Calculated properties

We ran SCAN+rVV10 on ordered Ba0.5Sr0.5CuGa in P-3m1, #164 and found that its density of states within about 0.2 eV of the Fermi level is 0.869 states/eV per atom.